formula & space group & case & theory & remark & result \\
\hline
TS for inward diffusion of H at Al-terminated Al$_3$Ti(110) & - & weakest-bound atom of a 10.0 atoms/nm² H adlayer (7 per supercell), between its preferred adsorption site and its preferred subsurface site in the top 2.15 Å, others still adsorbed & rev-vdW-DF2 & - & height of H above the clean surface's top atoms -0.43 Å; distance from H to the nearest Al 1.72 Å; distance from H to the nearest Ti 1.75 Å; distance from H to the nearest H 2.10 Å; distance from H to the nearest other H of the layer 2.10 Å; Bader charge of H -0.86 e \\
the reaction CH3OH* → CH3* + OH* on Ru(10-15) precovered with 5.9 C2H5 per nm² & - & 1.35 nm² cell & r²SCAN+rVV10//rev-vdW-DF2 & the same calculation in rev-vdW-DF2 missed its lab check on clean surfaces' barriers; the layer has a lower arrangement that the search missed; the search may have missed a lower arrangement of the layer; the clean surface was searched harder than the layer & energy of the transition state less that on the clean surface, both relative to the gas 0.79 eV \\
4H-SiC & P63mc & Cl on C's site next to vanadium (V, which isn't a vacancy) on Si's site, 4H polytype, charge +2, spin 1, on the quasi-cubic site of C and the quasi-cubic site of Si, about C3v symmetry, nucleus: Si with 4 C at 1.89 to 1.96 Å, 4.37 Å from the atom with the most spin & HSE06 & - & net spin on the atom (in its Voronoi cell) -0.003 electrons; net s spin on the atom (in its PAW sphere) -0.001 electrons; net p spin on the atom (in its PAW sphere) -0.003 electrons \\
clean Co(0001) & - & band of the symmetric Co-Cl stretch of Cl bonded to three Co (mixed with the motion of the slab's own bonds; one mode per cell) at the reacting site after the step MoOCl4 → MoOCl3* + Cl*, lateral cell size 0.8 nm² & PBEsol & such values missed their lab check in r2SCAN+rVV10; the product may have lower forms & harmonic wavenumber 316 cm-1 \\
adsorbed Al(CH$_3$)Cl$_2$ on Al-terminated NiAl(100) & - & - & rev-vdW-DF2 & - & shortest bond from adsorbate Al to surface Al 2.54 Å; shortest bond from adsorbate Cl to surface Al 2.34 Å; Al-C bond length within the adsorbate 1.96 Å; C-H bond length within the adsorbate 1.10 Å; Al-Cl bond length within the adsorbate 2.39 Å \\
HfZrO4 & Pc & Sc on Hf's site next to a vacancy of O, on the O site with 2 Hf + 1 Zr neighbours at a mean 2.11 Å, net spin 1 μB at charge +2 and 0 μB at charge +1 & HISS & the host also self-traps holes; such barriers missed their lab check, and real ones can be far lower & classical capture barrier from the configuration-coordinate curves (hole capture at charge +1) 0.04 eV; Marcus capture barrier (hole capture at charge +1) 0.04 eV \\
first transition state in the aqueous cleavage of the Si-O bond of SiF3-OZr(OH)3 (a cluster model of a silicate of Zr) by water (helped by H3PO4) & - & 3 further explicit waters, etchant at 1 mol/L, associative path; at this point: Si-O forms and 2 H transfers & ωB97M-V/SMD//B3LYP-D4 & - & Si-O Wiberg bond order (bond to the leaving group) 0.75; intrinsic atomic orbital charge on the central Si 2.01 e; intrinsic atomic orbital charge on the leaving O -0.92 e; Si-O Wiberg bond order (forming bond) 0.45 \\
hexagonal 2H-MoSe$_2$ (P63/mmc) with Mo sites 4.17% occupied by V (6.7×10²⁰ dopants/cm³) & - & bulk layered phase, periodic dopants (q = 0), cell fixed to the undoped r2SCAN+rVV10 lattice & r²SCAN on r²SCAN+rVV10 geometries & not checked against measurements & change from spin-orbit coupling in the Fermi level's depth in the band (undoped host with as many holes in rigid bands) 0.000 eV \\
ordered Sc$_{0.125}$Al$_{0.875}$N & Cm, no. 8 & substitutional Pt on the Al site (PtAl), ordered alloy, Wyckoff position 2a, coordinated by 4 N at an average distance of 1.91 Å & r²SCAN with HSE06 band edges & - & zero phonon line (hole capture at charge -1) 2.84 eV; relaxation energy (hole capture at charge -1) 0.97 eV; mean phonon energy (hole capture at charge -1) 47 meV; classical barrier to nonradiative capture (hole capture at charge -1) 0.89 eV; emission width at 300 K (hole capture at charge -1) 0.59 eV \\
wurtzite zinc oxide & P6$_3$mc, no. 186 & Ag–Li complex ($\mathrm{Ag_{Zn}}$–$\mathrm{Li_{i}}$), charge +1, spin 1/2, about Cs symmetry, nucleus: Ag with 4 O at 2.03 to 2.38 Å and 1 Li at 2.60 Å, part of the defect and with the most spin & DD-PBE0 on HSE06 geometries & transition-metal guests' couplings missed their lab check; the orbital term is left out, and may be large & isotropic ¹⁰⁷Ag hyperfine coupling a -66.2 MHz; axial ¹⁰⁷Ag hyperfine coupling b (A∥ = a + 2b) -27.7 MHz \\
clean AlN(10-10) surface & - & Cl atom (bonded to Si; one of 2 alike) of intact adsorbed SiHCl3, coverage = 1.08/nm2 & PBEsol ΔSCF on r²SCAN+rVV10 geometries & its lab check passed, but had no case like this; partly dissociated, with a bond stretched by over 18%; at best metastable, as a reacted form is lower & core-level Cl 2p3/2 binding energy (from the vacuum level of the adsorbate-free surface, calibrated to one measured line) 204.79 eV \\
amorphous oxide with a metal composition of In:Ga:Zn = 3:1:1 & - & In atom (neighbours O at 2.11, 2.15, 2.18, 2.21 and 2.36 Å; H at 1.84 Å; nearest metal Ga at 3.14 Å; 1.84 Å from the defect) at an O vacancy with one H 3.6 Å away (charge -1; as H on metal; the missing O was bonded to 3 In; the metals nearest to the vacant site are Ga at 1.7 Å, In at 1.7 Å, In at 2.3 Å, In at 3.1 Å and In at 3.1 Å) & r2SCAN & not checked against measurements; a learned potential made the glass; it may ionize in a larger cell; metals trap two of the electrons, and in HSE06 such forms are almost never as stable as charge +1; without the cell's charged background, about 0.2 eV higher per unit of positive charge; with the core hole its sign may differ & initial-state In 1s binding-energy shift (relative to its element's mean in the defect-free film) 0.08 eV; initial-state In 1s binding-energy shift (relative to the same atom without the defect) 0.29 eV \\
MgO (magnesium oxide) & Fm-3m, no. 225 & B–Li complex (BMg–LiMg), most favourable atomic arrangement for each defect charge & HSE06 & the supercell may bias an open shell's anisotropy; not checked against measurements & transition level above the valence band top at a hydrostatic volume change of -1.5% (+1/0) 0.245 eV; transition level above the valence band top at a hydrostatic volume change of +1.5% (+1/0) 0.282 eV; transition level above the valence band top at -2% biaxial strain in the (001) plane in the most favourable orientation (+1/0) 0.132 eV; transition level above the valence band top at +2% biaxial strain in the (001) plane in the most favourable orientation (+1/0) 0.247 eV; transition level above the valence band top at -1% strain under uniaxial stress along [110] in the most favourable orientation (+1/0) 0.213 eV; transition level above the valence band top at +1% strain under uniaxial stress along [110] in the most favourable orientation (+1/0) 0.225 eV \\
beta-Si3N4 & P63/m & interstitial Rh, charge +2, spin 1/2, about Ci symmetry, nucleus: Si with 4 N at 1.70 to 1.78 Å, 2.84 Å from the atom with the most spin, mean of 2 alike & HSE06 & the isotropic part lacks core polarization & isotropic ²⁹Si hyperfine coupling a 2.96 MHz; axial ²⁹Si hyperfine coupling b (A∥ = a + 2b) -0.56 MHz \\
fluorinated (-111) facet of m-HfO$_2$ (θ_F = 18.3 nm⁻²) & - & N atom (bonded to 2 C and Sn, and to Hf of the surface; one of 2 alike) of intact adsorbed Sn(NMe2)4, coverage = 0.76/nm2 & HSE06 ΔSCF on r²SCAN+rVV10 geometries & not checked against measurements; the surface is metastable, as it has a lower form; a bond of the surface opens & core-level N 1s binding-energy shift (relative to N bonded to 2 C and Sn in gaseous Sn(NMe2)4) 2.78 eV \\
diamond-cubic Ge & Fd-3m & Cu on Ge's site, at the measured lattice, charge 0, spin 1/2, about Cs symmetry, nucleus: Ge with 4 Ge at 2.44 to 2.45 Å, 3.96 Å from the atom with the most spin, mean of 2 alike & DD-PBE0 on HSE06 geometries & probably depends on the cell's size; sensitive to the k-mesh; the isotropic part lacks core polarization & isotropic ⁷³Ge hyperfine coupling a -2.79 MHz; axial ⁷³Ge hyperfine coupling b (A∥ = a + 2b) -0.95 MHz \\